Simulation summary

r²SCAN + spin-orbit coupling gives holes in Ba2Ga2SiO7 in P21, #4 (remark: The holes are so heavy that they may hop rather than move in bands, which the calculation assumes) a thermopower at 900 K for a doping level of 1e+18 cm⁻³ of 785 μV K⁻¹, a thermopower at 900 K for a doping level of 1e+19 cm⁻³ of 587 μV K⁻¹, a thermopower at 900 K for a doping level of 1e+20 cm⁻³ of 388 μV K⁻¹ and a thermopower at 900 K for a doping level of 1e+21 cm⁻³ of 183 μV K⁻¹. HSE06 + spin-orbit coupling predicts that n-type carriers in SrHfSi3O9 in P-6c2, #188 has a thermopower at 900 K for a doping level of 1e+18 cm⁻³ of -549 μV K⁻¹, a thermopower at 900 K for a doping level of 1e+19 cm⁻³ of -352 μV K⁻¹ and a thermopower at 900 K for a doping level of 1e+20 cm⁻³ of -169 μV K⁻¹. r²SCAN + spin-orbit coupling predicts that n-type carriers in SrGa2Te4 in I422, #97 (remark: The undoped crystal's own electrons and holes change the coefficient by 10 μV/K or more up to 10¹⁸ per cm³ at 600 K and up to 10¹⁹ at 900 K, and the second set's often at heavier doping and lower temperature too. Those values hang on the gap, and on giving electrons and holes the same relaxation time. r2SCAN usually makes a gap too narrow. HSE06 gives these bands a gap of 0.71 eV) has a thermopower at 900 K for a doping level of 1e+18 cm⁻³ of -167 μV K⁻¹, a thermopower at 900 K for a doping level of 1e+19 cm⁻³ of -223 μV K⁻¹ and a thermopower at 900 K for a doping level of 1e+20 cm⁻³ of -94 μV K⁻¹. r²SCAN + spin-orbit coupling gives holes in CsCa(CO3)F in P-62m (remark: The holes are so heavy that they may hop rather than move in bands, which the calculation assumes) a thermopower at 900 K for a doping level of 1e+18 cm⁻³ of 738 μV K⁻¹, a thermopower at 900 K for a doping level of 1e+19 cm⁻³ of 539 μV K⁻¹, a thermopower at 900 K for a doping level of 1e+20 cm⁻³ of 340 μV K⁻¹ and a thermopower at 900 K for a doping level of 1e+21 cm⁻³ of 129 μV K⁻¹. r²SCAN + spin-orbit coupling predicts that holes in KH4C2PO6 in P21, #4 (remark: The holes are so heavy that they may hop rather than move in bands, which the calculation assumes) has a thermopower at 900 K for a doping level of 1e+18 cm⁻³ of 826 μV K⁻¹, a thermopower at 900 K for a doping level of 1e+19 cm⁻³ of 628 μV K⁻¹, a thermopower at 900 K for a doping level of 1e+20 cm⁻³ of 429 μV K⁻¹ and a thermopower at 900 K for a doping level of 1e+21 cm⁻³ of 228 μV K⁻¹. r²SCAN + spin-orbit coupling gives holes in LaTiSbO6 in P312, #149 (remark: The holes are so heavy that they may hop rather than move in bands, which the calculation assumes) a thermopower at 900 K for a doping level of 1e+18 cm⁻³ of 908 μV K⁻¹, a thermopower at 900 K for a doping level of 1e+19 cm⁻³ of 710 μV K⁻¹, a thermopower at 900 K for a doping level of 1e+20 cm⁻³ of 511 μV K⁻¹ and a thermopower at 900 K for a doping level of 1e+21 cm⁻³ of 313 μV K⁻¹. r²SCAN + spin-orbit coupling gives holes in pyrite-type GeN2 a thermopower at 900 K for a doping level of 1e+18 cm⁻³ of 718 μV K⁻¹, a thermopower at 900 K for a doping level of 1e+19 cm⁻³ of 520 μV K⁻¹, a thermopower at 900 K for a doping level of 1e+20 cm⁻³ of 323 μV K⁻¹ and a thermopower at 900 K for a doping level of 1e+21 cm⁻³ of 140 μV K⁻¹. r²SCAN + spin-orbit coupling gives electrons in KScS2 in R-3m a thermopower at 900 K for a doping level of 1e+18 cm⁻³ of -730 μV K⁻¹, a thermopower at 900 K for a doping level of 1e+19 cm⁻³ of -532 μV K⁻¹, a thermopower at 900 K for a doping level of 1e+20 cm⁻³ of -336 μV K⁻¹ and a thermopower at 900 K for a doping level of 1e+21 cm⁻³ of -156 μV K⁻¹. HSE06 + spin-orbit coupling predicts that holes in Li4SrP2 in R-3m, #166 has a thermopower at 900 K for a doping level of 1e+18 cm⁻³ of 660 μV K⁻¹, a thermopower at 900 K for a doping level of 1e+19 cm⁻³ of 462 μV K⁻¹, a thermopower at 900 K for a doping level of 1e+20 cm⁻³ of 268 μV K⁻¹ and a thermopower at 900 K for a doping level of 1e+21 cm⁻³ of 106 μV K⁻¹. r²SCAN + spin-orbit coupling gives holes in Mg3Al14O24 in Cm (remark: The holes are so heavy that they may hop rather than move in bands, which the calculation assumes) a thermopower at 900 K for a doping level of 1e+18 cm⁻³ of 757 μV K⁻¹, a thermopower at 900 K for a doping level of 1e+19 cm⁻³ of 558 μV K⁻¹, a thermopower at 900 K for a doping level of 1e+20 cm⁻³ of 359 μV K⁻¹ and a thermopower at 900 K for a doping level of 1e+21 cm⁻³ of 151 μV K⁻¹. r²SCAN + spin-orbit coupling gives holes in Bi3O2S3 in I4/mmm, #139 (remark: The undoped crystal's own electrons and holes change the coefficient by 10 μV/K or more up to 10¹⁹ per cm³ at 300 K, up to 10²⁰ at 600 K and up to 10²¹ at 900 K, and the second set's often at heavier doping and lower temperature too. Those values, of which some even have their sign reversed, hang on the gap, and on giving electrons and holes the same relaxation time. r2SCAN usually makes a gap too narrow. HSE06 gives these bands a gap of 0.36 eV) a thermopower at 900 K for a doping level of 1e+18 cm⁻³ of -80 μV K⁻¹, a thermopower at 900 K for a doping level of 1e+19 cm⁻³ of -74 μV K⁻¹, a thermopower at 900 K for a doping level of 1e+20 cm⁻³ of -5 μV K⁻¹ and a thermopower at 900 K for a doping level of 1e+21 cm⁻³ of 127 μV K⁻¹. r²SCAN + spin-orbit coupling gives holes in As2TeSe2 in R3m, #160 (remark: The undoped crystal's own electrons and holes change the coefficient by 10 μV/K or more up to 10¹⁸ per cm³ at 600 K and up to 10¹⁹ at 900 K, and the second set's often at heavier doping and lower temperature too. Those values, of which some even have their sign reversed, hang on the gap, and on giving electrons and holes the same relaxation time. r2SCAN usually makes a gap too narrow. HSE06 gives these bands a gap of 0.69 eV) a thermopower at 900 K for a doping level of 1e+18 cm⁻³ of -38 μV K⁻¹, a thermopower at 900 K for a doping level of 1e+19 cm⁻³ of 258 μV K⁻¹, a thermopower at 900 K for a doping level of 1e+20 cm⁻³ of 320 μV K⁻¹ and a thermopower at 900 K for a doping level of 1e+21 cm⁻³ of 146 μV K⁻¹. hybrid DFT (HSE06) predicts that holes in β-PrZnPO in R-3m has a thermopower at 900 K for a doping level of 1e+18 cm⁻³ of 637 μV K⁻¹, a thermopower at 900 K for a doping level of 1e+19 cm⁻³ of 438 μV K⁻¹, a thermopower at 900 K for a doping level of 1e+20 cm⁻³ of 242 μV K⁻¹ and a thermopower at 900 K for a doping level of 1e+21 cm⁻³ of 63 μV K⁻¹. r²SCAN + spin-orbit coupling predicts that electrons in In3AlO6 in R-3 has a thermopower at 900 K for a doping level of 1e+18 cm⁻³ of -459 μV K⁻¹, a thermopower at 900 K for a doping level of 1e+19 cm⁻³ of -266 μV K⁻¹ and a thermopower at 900 K for a doping level of 1e+20 cm⁻³ of -103 μV K⁻¹. r²SCAN + spin-orbit coupling gives holes in MgGaAlTeSe3 in P1, #1 a thermopower at 900 K for a doping level of 1e+18 cm⁻³ of 765 μV K⁻¹, a thermopower at 900 K for a doping level of 1e+19 cm⁻³ of 566 μV K⁻¹, a thermopower at 900 K for a doping level of 1e+20 cm⁻³ of 369 μV K⁻¹ and a thermopower at 900 K for a doping level of 1e+21 cm⁻³ of 175 μV K⁻¹. r²SCAN + spin-orbit coupling gives n-type carriers in NaBa4CuO4(CO3)2 in I-42m, #121 a thermopower at 900 K for a doping level of 1e+18 cm⁻³ of -677 μV K⁻¹, a thermopower at 900 K for a doping level of 1e+19 cm⁻³ of -480 μV K⁻¹, a thermopower at 900 K for a doping level of 1e+20 cm⁻³ of -281 μV K⁻¹ and a thermopower at 900 K for a doping level of 1e+21 cm⁻³ of -87 μV K⁻¹.